Ba2CaO6Ru [Fm-3m] was studied in PBEsol (remark: not the ground state), where its elastic constant C44 equals 47.10 GPa, its largest spin moment on one atom equals 0.991 μB, its Poisson's ratio (Hill average) equals 0.288, its longitudinal speed of sound in a polycrystal equals 5.812 km/s, its transverse speed of sound in a polycrystal equals 3.172 km/s and its elastic Debye temperature equals 435.0 K.
Within r2SCAN, IrPt8(110) [I4/mmm] (11.7 Å thick film) is found to have a density of states within about 0.2 eV of the Fermi level of 1.713 states/eV per atom.
Within rev-vdW-DF2, a 2D sheet of Mo2O8W [P-3m1] (number of layers: 1) is found to have a formation energy of -2.0 eV per atom.
Within r2SCAN, the (010) surface of MnBiS2Cl [Pnma] (3.8 Å film) (remark: not the ground state) is found to have an ionization energy of 5.9 eV.
A neutral vacant Mg site (Va(Mg)) in BaMg2P2 [I4/mmm] (45-atom cell, chemical potentials of the pure elements) was studied in AM05 (remark: doubtful: it includes the strain energy of another functional's geometry), where its formation energy equals 3.0 eV.
CaMg2O8P2(10-11) [P-3] (3.8 Å thick film) was studied in AM05, where its electron affinity equals 2.0 eV.
Within PBEsol, a substitutional Te impurity at the S site (Te(S)) (4-fold site) in MgO7S2 [P-1] (1 in every 8 substituted) is found to have a computed widest gap near the Fermi level of 3.014 eV and a computed gap between filled and empty levels of 3.014 eV.
Within r2SCAN, a 2D sheet of CrISe [Pmmn] (number of layers: 1) is found to have a largest spin moment on one atom of 3.152 μB.
Ba2Bi(100) [I4/mmm] (5.2 Å thick film) was studied in r2SCAN, where its density of states within about 0.2 eV of the Fermi level equals 1.344 states/eV per atom.
A substitutional Ag impurity at the In site (Ag(In)) in FeHf6In2 [P-62m] (1 in every 6 substituted) was studied in PET-OMat-S (machine-learned potential), where its substitution energy equals 0.7 eV.
The (10-10) surface of Ta2Fe3Ga [P63/mmc] (8.3 Å film) was studied in SevenNet-l3i5 (machine-learned potential), where its surface energy equals 2.2 J/m².
Within r²SCAN+rVV10, Cu6MgSc5 [Immm] is found to have a density of states within about 0.4 eV of the Fermi level of 0.636 states/eV per atom.
Within r2SCAN, Ca2MnO6Ta [P21/m] is found to have a mean distance from Mn to its 6 nearest neighbours of 2.053 Å.
Within HSE06, the (001) surface of YScAs [P4/nmm] (15.5 Å film) is found to have a density of states within about 0.2 eV of the Fermi level of 0.759 states/eV per atom.
Within PET-MAD-S 1.6 (machine-learned potential), Al2C2Ti3V [P-3m1] is found to have a shear modulus (Hill average) of 117.9 GPa, a Young's modulus (Hill average) of 274.8 GPa, an elastic constant C11 of 290.3 GPa, an elastic constant C12 of 49.21 GPa, an elastic constant C13 of 70.77 GPa and an elastic constant C33 of 268.4 GPa.
Within PBEsol, In4SbTe3 [I4/mmm] is found to have a density of states within about 0.4 eV of the Fermi level of 0.346 states/eV per atom.
Within BEEF-vdW, the (100) surface of Au8Ga3Sn2 [C2/m] (6.7 Å film) is found to have a work function of 4.7 eV.
Within HSE06, the (0001) surface of Pt2Ga2Al [P-3m1] (10.3 Å film) is found to have a work function of 4.3 eV.
Within HSE06, Ge2LaNi [Pnma] is found to have a computed band gap of 0.0 eV.
Neutral N at an interstitial site (N(i)) in C2P2TiV3 [P3m1] (32-atom cell, chemical potentials of the pure elements) was studied in r²SCAN+D3(BJ), where its formation energy equals 2.3 eV.
CaMg6Zn6(10-11) [P6/mmm] (4.2 Å thick film) was studied in optB88-vdW, where its work function equals 3.0 eV.
Within HISS, LaO3Y [P-6m2] is found to have a computed widest gap near the Fermi level of 3.842 eV and a computed gap between filled and empty levels of 3.842 eV.
Within SevenNet-l3i5+D3(BJ) (machine-learned potential), a neutral Al interstitial in In3Al3PAs5 [P1] (36-atom cell, from the pure elements) is found to have a formation energy of 1.7 eV.
FeNi6Pd2(001) [C2/m] (10.8 Å thick film) was studied in r2SCAN, where its density of states within about 0.2 eV of the Fermi level equals 0.977 states/eV per atom, its spin polarisation near the Fermi level equals -68.69 % and its largest spin moment on one atom equals 3.272 μB.
Within PBEsol, a substitutional Ti impurity at the Zr site (Ti(Zr)) (8-fold site) in AlCuNiZr [P-6m2] (1 in every 8 substituted) is found to have a substitution energy of 0.4 eV.
A substitutional Au impurity at the Zn site (Au(Zn)) (site 4 of 4) in Cd4Se7TeZn4 [Pm] (1 in every 8 substituted) was studied in AK13, where its net spin moment of the cell equals 0.999 μB and its largest spin moment on one atom equals 0.231 μB.
Within SevenNet-0 (machine-learned potential), a substitutional Hg impurity at the Ga site (Hg(Ga)) in Ga2S2Se [I41md] (1 in every 12 substituted) is found to have a substitution energy of 1.6 eV.
Within N12, AlCo [P213] is found to have a density of states within about 0.4 eV of the Fermi level of 0.879 states/eV per atom.
Within SevenNet-0 (machine-learned potential), CdPb3SSe3(010) [Cm] (6.3 Å thick film) is found to have a surface energy of 0.3 J/m².
Within r²SCAN+rVV10, thortveitite-type As2Mn2O7(110) (5.2 Å thick film) (remark: not the ground state) is found to have an ionization energy of 6.3 eV.
ordered MgS0.2Te0.8(100) [I-4m2] (6.7 Å thick film) was studied in optB86b-vdW (remark: doubtful: it includes the strain energy of another functional's geometry), where its surface energy equals 0.5 J/m².
Within PBEsol, the (101) surface of Sr2BiF2 [I4/mmm] (3.9 Å film) is found to have a surface energy of 0.6 J/m².